At the PBE0-D3(BJ)//ωB97X-D3(BJ) level, the gas-phase protolysis Ti(N(CH3)2)3Cp + CH3OH → Ti(N(CH3)2)2(CH3O)Cp + HN(CH3)2 (remark: the same calculation in ωB97M-V missed its lab check on activation energies) shows a ΔH‡ (298 K, singlet path, vs. separated reactants) of 14.9 kJ/mol.
According to r2SCAN on HSE06 geometries, Si on B's site next to interstitial H in h-BN in P63/mmc (at the measured lattice, charge +1, spin 1/2, about Cs symmetry, nucleus: N with 3 B at 1.44 to 1.45 Å, 3.63 Å from the atom with the most spin, mean of 2 alike) (remark: this charge is never the stable one) has a quadrupolar coupling constant C<sub>Q</sub> for nitrogen-14 of -0.05 MHz and an atomic spin population (Voronoi partitioning) of 0.012 electrons.
At the binary-encounter-Bethe (BEB) theory on G0W0 levels//ωB97X-D3(BJ) level, gaseous (SiH2O)3 (name: cyclotrisiloxane) (remark: this method missed its lab check) shows a maximum of the total ionization cross section σ<sub>ion</sub>(E) for electron collisions of 14.7 Å².
According to DFT (PBEsol), diffusion of the pair of substitutional Ni and a vacancy on Ti sites along the (131) twin boundary in C54 TiSi2 (with a the shortest axis and c the longest) (remark: not checked against measurements; a path might leave an antisite behind; a lower path may exist) has a migration energy barrier in the [10-1] direction of 3.53 eV, an activation energy for in-plane migration normal to [10-1] of 4.49 eV, a lowest-direction migration energy relative to bulk of -0.53 eV and a migration barrier in the easiest direction minus the bulk's, plus the segregation energy of -1.91 eV.
At the r2SCAN meta-GGA level, Ga on Al's site next to interstitial N in wurtzite AlN in P63mc (charge +3, C1 symmetry, atom: the defect's N, with 1 N and 1 Al as neighbours) (remark: the structure may be metastable in r2SCAN) shows an angle between the adjacent N–N and N–Al bonds of 105 degrees.
According to DFT (PBEsol), the band of the bend of OH bonded to Si (mixed with the Si-O stretch of OH bonded to Si; motion of the slab's own bonds; the lower in wavenumber of 2 such; one mode per cell) at the reacting site before the step O-SiMe3* + SiCl4 → O-SiCl3* + SiMe3Cl (earlier: SiMe3(NMe2) binds at O-H and loses NMe2 as HNMe2) on (101) surface of α-cristobalite SiO<sub>2</sub> with 4.9 Q³ silanols/nm² (1.6 nm² surface cell) (remark: such values missed their lab check in r2SCAN+rVV10) has a vibrational frequency in the harmonic approximation of 874 cm⁻¹.
According to r2SCAN on HSE06 geometries, the Zr-H pair (Zr<sub>Al</sub>–H<sub>i</sub>) in alpha-aluminium oxide in R-3c (charge -2, spin 1, about C3 symmetry, nucleus: O with 3 Al at 1.79 to 1.88 Å and 1 Zr at 2.15 Å, 2.15 Å from the atom with the most spin, mean of 3 alike) (remark: in a test radical the isotropic part was over 25% off the all-electron value) has a ¹⁷O isotropic hyperfine coupling constant of -2.84 MHz and a ¹⁷O dipolar hyperfine coupling T (A∥ = a<sub>iso</sub> + 2T) of 2.31 MHz.
At the ωB97X-D3(BJ) level, the reactant complex of the gas-phase protolysis Pt(acac)2 + HN(CH3)2 → Pt(N(CH3)2)(acac) + Hacac (singlet; Hacac: acetylacetone (enol), acac: acetylacetonate) shows an entropy change from the isolated reactants at 298 K and 1 bar of -154.0 J/(mol K) and a Hirshfeld fragment charge (first reactant) of -0.22 e.
According to harmonic transition-state theory on r2SCAN+rVV10//rev-vdW-DF2, the reaction Al(CH3)2Cl* → Al(CH3)2* + Cl* on Al/Sc-terminated Al3Sc(111) precovered with 2.5 (MeCp) per nm² (2.03 nm² cell) (remark: the same calculation in rev-vdW-DF2 missed its lab check on clean surfaces' barriers; the surface itself rearranges; the layer rearranges into a higher form than its reference, and a lower one may exist; may include a further rebuilding of the surface; may be too fast, as any rise to the separated fragments isn't counted) has a log10 k<sub>fwd</sub> (s⁻¹) at 200 °C of 9.0, a log10 k<sub>fwd</sub> (s⁻¹) at 300 °C of 9.5, a log10 k<sub>fwd</sub> (s⁻¹) at 400 °C of 9.9 and a log10(s<sub>r</sub>) at 300 °C, with s<sub>r</sub> the reactive sticking coefficient without blocking by the layer of -0.6.
At the r2SCAN+rVV10 level, Ni(111) with adsorbed Si<sub>2</sub>Cl<sub>6</sub> and no other surface species or termination layer (intact molecule, surface coverage 1.20 nm^-2) (remark: at best metastable, as a reacted form is lower in r2SCAN+rVV10) shows a deformation energy of the surface of 0.01 eV, an adsorbate deformation energy of 0.08 eV, an interaction energy of the deformed adsorbate and surface of -0.83 eV and a nonlocal dispersion component of E<sub>ads</sub> of -0.65 eV.
At the HSE06 hybrid DFT level, substitutional Ru on the Ga site (Ru<sub>Ga</sub>) in gallium(III) nitride (charge 0, spin 1/2, about Cs symmetry, nucleus: Ga with 4 N at 1.94 to 1.96 Å, 3.11 Å from the atom with the most spin, mean of 2 alike) shows a ⁶⁹Ga quadrupole coupling constant of -4.36 MHz, a η of 0.28, an atomic spin population (Voronoi partitioning) of 0.000 electrons, a s-orbital spin population in the atom's PAW sphere of -0.001 electrons and an integrated d spin density inside the atomic PAW sphere of 0.001 electrons.
At the HSE06-D3(BJ)//r2SCAN+rVV10 level, the etch step (*N)Si(OH)3 + H2O(g) + H2O(g) → *NH + H2O(g) + Si(OH)4(g) (H2O breaking the last Si-N back bond, with a second H2O as the proton's relay; once the site has reacted with 2 H2O) on β-Si<sub>3</sub>N<sub>4</sub>(0001) (OH: 6.0 nm⁻², NH: 6.0 nm⁻²) (cell area 1.50 nm²) (remark: one edge is a state of the slab's back; the reference surface relaxed to a lower form; the surface is metastable, as it has a lower form) shows a lowest unoccupied eigenvalue of the reacted slab, referenced to the vacuum level, with no gas-phase products present of -2.05 eV.